HSE predicts that AgN2Nb [#166] has a cell volume per atom of 13.4 Å³ per atom.